{"formula": "Cd5S3Se2", "sg": "Immm", "case": "neutral S vacancy (site 1 of 2), 30-atom cell", "xc": "DFT-PBEsol", "density of states within about 0.4 eV of the Fermi energy [states/eV per atom]": 0.119}